First-principles data

[HSE06] near-interfacial V_O in model 2 of an amorphous SiO2/InGaZnO4 bilayer, both layers amorphous, in the amorphous InGaZnO4, 6.4 Å away from interface 2 (remark: one site in one model; one charge is only metastable; the glass itself may hold the carrier; includes a wider rearrangement of the stack; a lower structure may be missing; this method missed its lab check): (+2/0) charge transition level above the a-InGaZnO4 VBM = 3.30 eV
[TASK] near-interfacial V_O defect containing 2 added H atoms, a-Al2O3 on a-InGaZnO4, in the amorphous Al2O3, 2.0 Å away from interface 1 (remark: one site in one model; the passivant doesn't stay bonded at the defect; includes a wider rearrangement of the stack; an unsure charge correction; its depth differs with its charge; the same calculation in HSE06 missed its lab check): (+4/+2) charge transition level above the a-InGaZnO4 VBM = 1.72 eV